{"formula": "Cu2VO7As", "sg": "#9", "case": "temperature: 300", "xc": "Boltzmann equation in r2SCAN+U", "remark": "without scattering by spins", "directionally averaged κL at room temperature (BTE, r2SCAN+U) [W/mK]": 1.14, "lowest directional κL at room temperature (r²SCAN+U) [W/mK]": 0.67, "κL,max/κL,min (r2SCAN+U, 300 K)": 2.15}
{"formula": "TaFeSi", "sg": "Pnma", "xc": "r²SCAN", "calculated density [g/cm3]": 10.75, "energy above the convex hull of competing phases [meV atom⁻¹]": -63, "cohesive energy (E_coh) [eV per atom]": 6.29, "density of states at the Fermi energy [per eV per atom]": 0.57}